DFT results

At the SevenNet-l3i5 (machine-learned potential) level, KLiTa2O6 (#146) (+1.5% biaxial strain in the (0001) plane, other dimensions held) shows an elastic strain energy of 5.087 meV per atom and a mean in-plane stress σ∥ (positive = tensile) of 4.527 GPa.